DFT results

Task: estimate the r2SCAN+rVV10 result for wurtzite AlN with Ca on 4.17% of the cation sites and Hf on 4.17% of the cation sites (stress-free, one quasi-random Al44Ca2Hf2N48 cell, lowest unconstrained path found for polarization reversal in 48 formula units).
Answer: transition-state cell volume normalized per cation site 21.92 Å³, c/a (TS) 1.597 and theoretical band gap Eg (at the transition state) 3.67 eV

Q: What does r2SCAN+rVV10 give for ZrO2:Mg (Pca2₁, 3.12% cation-site substitution, 1.56% of O sites vacant for charge balance) (biaxially strained (+1%) (111) film, single Zr31MgO63 SQS, coherent polarization reversal, O-crossing path through Pbcm (cation planes traversed))?
A: The transition-state cell volume normalized per cation site is 33.75 Å³ and the theoretical band gap Eg (at the transition state) is 3.84 eV.

Q: What does r2SCAN+rVV10 give for gallium-doped Al0.75Sc0.25N, hexagonal BN-like polymorph with planarity enforced, 16.7% cation-site doping (in-plane cell vectors of the wurtzite phase's (0001) plane scaled by -3% biaxial strain, one special quasi-random Al28Sc12Ga8N48 cell)?
A: The cell volume normalized per cation site is 20.62 Å³, the c/a axial ratio is 1.552 and the average biaxial film stress σf (compressive negative) is -44.8 GPa.

Task: estimate the r2SCAN+rVV10 result for ZnO:Ti with compensating cation vacancies, layered hexagonal with the layers fixed flat, cation-site fractions 2.08% Ti and 2.08% vacant (fully relaxed Zn46TiO48 supercell, one special quasi-random structure).
Answer: cell volume normalized per cation site 22.43 Å³ and c/a axial ratio 1.302

Task: estimate the r2SCAN+rVV10 result for ZrO2:Ca (Pca2₁, 3.12% cation-site substitution, 1.56% of O sites vacant for charge balance) (σ = 0, Zr31CaO63 SQS (one configuration), lowest path found for P reversal of 32 f.u., no constraint on the path).
Answer: transition-state cell volume normalized per cation site 33.99 Å³ and theoretical band gap Eg (at the transition state) 4.33 eV

Q: What does r2SCAN+rVV10 give for the monoclinic polymorph of Hf0.5Zr0.5O2 (space group P21/c) (in-plane lattice fixed to the polar phase's (111) plane at 0% biaxial strain, most stable orientation of this phase, one Hf16Zr16O64 special quasirandom structure) (remark: the monoclinic phase is strongly distorted)?
A: The cell volume normalized per cation site is 35.29 Å³ and the average biaxial film stress σf (compressive negative) is 3.1 GPa.

Q: What does r2SCAN+rVV10 give for Ti-substituted Pca2₁ Hf0.5Zr0.5O2, 12.5% of cation sites (σ = 0, Hf14Zr14Ti4O64 SQS (one configuration), lowest path found for P reversal of 32 f.u., no constraint on the path) (remark: the saddle is unconfirmed)?
A: The transition-state cell volume normalized per cation site is 33.39 Å³ and the theoretical band gap Eg (at the transition state) is 3.63 eV.

Task: estimate the r2SCAN+rVV10 result for monoclinic (P21/c) ZrO2 with Ga on 12.5% of the cation sites and compensating vacancies on 3.12% of the O sites (clamped to the polar phase's (001) plane at +2% biaxial strain, in its own lowest orientation, one quasi-random Zr28Ga4O62 cell).
Answer: cell volume normalized per cation site 34.71 Å³ and average biaxial film stress σf (compressive negative) 1.2 GPa

Task: estimate the r2SCAN+rVV10 result for wurtzite Al0.75Sc0.25N with La on 8.33% of the cation sites ((0001) film at -1% biaxial strain, one quasi-random Al32Sc12La4N48 cell, uniform polarization reversal through the layered hexagonal structure).
Answer: transition-state cell volume normalized per cation site 22.04 Å³, c/a (TS) 1.471 and theoretical band gap Eg (at the transition state) 1.84 eV

Task: estimate the r2SCAN+rVV10 result for tetragonal (P42/nmc) Hf0.5Zr0.5O2 co-doped with 12.5 at.% Sc and 12.5 at.% Ta (cation basis) (fully relaxed Hf12Zr12Sc4Ta4O64 supercell, one special quasi-random structure).
Answer: cell volume normalized per cation site 33.13 Å³

Q: What does r2SCAN+rVV10 give for layered hexagonal (held flat) Al0.75Sc0.25N with Ca on 4.17% of the cation sites and Zr on 4.17% of the cation sites (stress-free, one quasi-random Al32Sc12Zr2Ca2N48 cell)?
A: The cell volume normalized per cation site is 22.15 Å³ and the c/a axial ratio is 1.252.

Task: estimate the r2SCAN+rVV10 result for wurtzite ZnO containing 8.33 at.% calcium relative to total cations ((0001)-oriented film at 0% biaxial strain, single Zn44Ca4O48 special quasirandom structure).
Answer: cell volume normalized per cation site 24.13 Å³, c/a axial ratio 1.592, ⟨u⟩ 0.3834 and average biaxial film stress σf (compressive negative) 0.0 GPa